First-principles data

Within rev-vdW-DF2, MeSO3H adsorbed on W(110), with half a layer of O in threefold hollows (2×1) (adsorbed as the whole molecule, 0.88 per square nanometre) (remark: at best metastable, as a reacted form is lower in r2SCAN+rVV10) is found to have a shortest O(adsorbate)-W(surface) bond length of 2.23 Å.